Calculated properties

DFT (r2SCAN) predicts that BiZnF5 [C2/c] (remark: has imaginary modes) has a static dielectric constant of 14.
HSE06 + spin-orbit coupling gives electrons in Engel's salt (KMgH9C2O10) a thermoelectric power at 600 K and a carrier density of 1e+18 cm⁻³ of -515 μV K⁻¹, a thermoelectric power at 600 K and a carrier density of 1e+19 cm⁻³ of -319 μV K⁻¹ and a thermoelectric power at 600 K and a carrier density of 1e+20 cm⁻³ of -140 μV K⁻¹.
DFT (r2SCAN) gives YbCd [Pm-3m] a mean on-site interatomic force constant (IFC) for Yb of 63 N/m and a mean on-site interatomic force constant (IFC) for Cd of 45 N/m.
DFT (r2SCAN) predicts that Nd2AlO3N [I4mm] has a centre wavenumber of the strongest Raman band of 251 cm⁻¹, a Raman peak area percent (strongest line) of 25, a scattering efficiency of the strongest Raman-active phonon of 160 ×10⁻⁹ per cm per sr, a total Raman scattering efficiency of 660 ×10⁻⁹ per cm per sr and an average high-frequency dielectric constant ε∞ of 5.43.
r2SCAN + spin-orbit coupling gives holes in LaIrGe3 [I4mm] (remark: The undoped crystal's own electrons and holes change the coefficient by 10 μV/K or more up to 10²¹ per cm³ at 300 K, up to 10²¹ at 600 K and up to 10²¹ at 900 K, and the second set's often at heavier doping and lower temperature too. Those values hang on the overlap, and on giving electrons and holes the same relaxation time. HSE06 gives these bands no gap) a (S²σ/τ)_max at T = 300 K of 0.19 ×10¹⁰ W/(m K² s), a (S²σ/τ)_max at T = 600 K of 0.54 ×10¹⁰ W/(m K² s) and a (S²σ/τ)_max at T = 900 K of 0.83 ×10¹⁰ W/(m K² s).
r2SCAN and PBEsol+U predicts that AgCrHfS4 [Cm] has a static dielectric constant of 24.
hybrid DFT (HSE06) predicts that electrons in Zn4V2O9 [P21] has a (S²σ/τ)_max at T = 300 K of 5.5 ×10¹⁰ W/(m K² s), a (S²σ/τ)_max at T = 600 K of 6.9 ×10¹⁰ W/(m K² s) and a (S²σ/τ)_max at T = 900 K of 6.9 ×10¹⁰ W/(m K² s).
PBEsol + spin-orbit coupling predicts that TiIrPtZn [I-4m2] has a ρa(300 K) of 32 uOhm cm and a ρc(300 K) of 4.3 uOhm cm.